Compound	Case	Method	Mean length of the stretching bonds [Å]	Cartesian force constant between the bond's two atoms (along the bond) [eV/Å²]	Hydrogen-bond length from H to O [Å]
alpha-cristobalite SiO₂ (101) surface carrying 4.9 × 10¹⁴ single silanols/cm²	band of the O-H stretch of weakly hydrogen-bonded OH bonded to Si (the higher in wavenumber of 2 such; 2 modes per cell) at the reacting site before the step O-H* + SiMe2(NMe2)2 → O-SiMe2(NMe2)* + HNMe2, 1.6 nm² cell	r²SCAN+rVV10	0.964	48.9	2.55